First-principles data

Q: What does r2SCAN+rVV10 give for MoSi<sub>2</sub>(101) (I4/mmm)/CaMg<sub>2</sub>Bi<sub>2</sub>(0001) (P-3m1) (remark: this method failed a lab check: work of separation)?
A: The interfacial work of separation is 1.54 J/m².